Calculated properties

* monoclinic Al2GaSc4N7 (space group Cm, monoclinic), neutral vacant N site (site 3 of 7), 28-atom cell, chemical potentials of the pure elements: r2SCAN+rVV10 defect formation energy 3.53 eV
* hexagonal AlTa (space group P6_3/mmc, hexagonal), neutral Ta self-interstitial, in the tantalum-rich limit, using a cell of 36 atoms: DFT-PBEsol (remark: doubtful) defect formation energy 3.89 eV
* tetragonal Ag2LiSbS4 (space group I-4, tetragonal), neutral vacant S site, 32-atom cell, chemical potentials of the pure elements: DFT-HSE06 (remark: doubtful: it includes the strain energy of another functional's geometry) defect formation energy 0.62 eV
* triclinic Pd2LaMg10 (space group P-1, triclinic), neutral Mg antisite on the Pd site, 26-atom cell, chemical potentials of the pure elements: AM05 (remark: doubtful: it includes the strain energy of another functional's geometry) defect formation energy 1.23 eV
* Ca2Cu3Ga (space group P63/mmc), neutral Ca vacancy, 36-atom cell, from the pure elements: r2SCAN+SOC defect formation energy 1.12 eV
* tetragonal Al4Ga3AgCa2 (space group P-4m2, tetragonal), neutral Ag antisite on the Ca site, 30-atom cell, chemical potentials of the pure elements: DFT-r2SCAN defect formation energy 2.59 eV
* hexagonal RhAuO2 (space group P6_3/mmc, hexagonal), neutral O self-interstitial, 32-atom cell, chemical potentials of the pure elements: SevenNet-l3i5+D3(BJ) (machine-learned potential) defect formation energy 0.24 eV
* hexagonal PdBaTe (space group P6_3/mmc, hexagonal), neutral vacant Ba site, 24-atom cell, chemical potentials of the pure elements: SOGGA defect formation energy 3.77 eV
* trigonal Cu7Ag2 (space group P-31m, trigonal), neutral vacant Cu site (next to 6 Ag and 6 Cu), in the silver-rich limit, using a cell of 27 atoms: DFT-r2SCAN defect formation energy 0.67 eV
* orthorhombic ordered ZnS0.5Se0.5 (space group Pmc2_1, orthorhombic), neutral Cu interstitial defect, 32-atom cell, chemical potentials of the pure elements: DFT-PBEsol defect formation energy 2.71 eV
* orthorhombic SnGa3La4 (space group Pmm2, orthorhombic), neutral vacant La site (next to 5 Ga and 2 Sn), 32-atom cell, chemical potentials of the pure elements: DFT-HSE06 (remark: doubtful: it includes the strain energy of another functional's geometry) defect formation energy 3.20 eV
* hexagonal AlInSc (space group P-6m2, hexagonal), neutral In antisite on the Al site, 36-atom cell, chemical potentials of the pure elements: DFT-HSE06 (remark: doubtful: it includes the strain energy of another functional's geometry) defect formation energy 0.26 eV
* triclinic CaSr2Ba8 (space group P-1, triclinic), neutral vacant Ba site (next to 7 Ba and 1 Sr), 33-atom cell, chemical potentials of the pure elements: AM05 (remark: doubtful: it includes the strain energy of another functional's geometry) defect formation energy 2.17 eV
* hexagonal MoSi2C3 (space group P6_3mc, hexagonal), neutral Cu interstitial defect, 48-atom cell, chemical potentials of the pure elements: DFT-PBEsol defect formation energy 3.08 eV
* K8Na3Tl13 (space group R-3m), neutral K interstitial, 24-atom cell, from the pure elements: DFT-r2SCAN defect formation energy 0.92 eV
* α-CaB2H8 (space group Fddd, orthorhombic), neutral Ca self-interstitial, 44-atom cell, chemical potentials of the pure elements: DFT-HSE06 (remark: doubtful: it includes the strain energy of another functional's geometry) defect formation energy 2.08 eV
* trigonal Pt3TiTe8 (space group P-3m1, trigonal), neutral vacant Te site (site 1 of 4), 36-atom cell, chemical potentials of the pure elements: optPBE-vdW (remark: doubtful: it includes the strain energy of another functional's geometry) defect formation energy 1.26 eV
* hexagonal ordered V2In0.5Al0.5C (space group P-6m2, hexagonal), neutral Al antisite on the vanadium site (site 2 of 2), 32-atom cell, chemical potentials of the pure elements: DFT (LDA) (remark: doubtful: it includes the strain energy of another functional's geometry) defect formation energy 1.31 eV
* SrLaCu2As2 (space group P-3m1), neutral Sr-on-La antisite, 24-atom cell, from the pure elements: DFT-r2SCAN defect formation energy 0.63 eV
* Mo3SnS6Se2 (space group P3m1), neutral Mo vacancy (site 3 of 3), 36-atom cell, from the pure elements: SG4 (remark: doubtful: it includes the strain energy of another functional's geometry) defect formation energy 5.85 eV
* Sc3RhGa2 (space group P4/mmm), neutral Sc-on-Rh antisite, 24-atom cell, from the pure elements: DFT-PBEsol defect formation energy 2.86 eV
* tetragonal In5PdZr (space group P4/mmm, tetragonal), neutral Zr antisite on the Pd site, 28-atom cell, chemical potentials of the pure elements: MS-PBEl (remark: doubtful: it includes the strain energy of another functional's geometry) defect formation energy 1.69 eV
* monoclinic W3TaS7Se (space group Cm, monoclinic), neutral vacant S site (site 2 of 7), 24-atom cell, chemical potentials of the pure elements: HSE06+D3(BJ) (remark: doubtful: it includes the strain energy of another functional's geometry) defect formation energy 4.37 eV
* trigonal ordered Hf0.8Zr0.2S1.6Te0.4 (space group P3m1, trigonal), neutral vacant Te site (next to 3 Zr), 45-atom cell, chemical potentials of the pure elements: DFT-r2SCAN (remark: doubtful: it includes the strain energy of another functional's geometry) defect formation energy 2.17 eV